Calculated properties

We ran HSE on AlLa<sub>2</sub> [P4/mmm] (remark: without LO-TO splitting) and found that its top zone-centre optical mode is 217 cm^-1.
We ran r²SCAN on Al<sub>2</sub>InLi<sub>3</sub>Y<sub>6</sub> [Immm] (remark: without LO-TO splitting) and found that its top zone-centre optical mode is 326 cm^-1.
When alpha-OsP<sub>4</sub> is calculated with LDA (remark: without LO-TO splitting), the top zone-centre optical mode is 526 cm^-1.
We ran r2SCAN+rVV10 on F<sub>6</sub>NiSn<sub>2</sub> [P-3] (remark: without LO-TO splitting) and found that its top zone-centre optical mode is 431 cm^-1.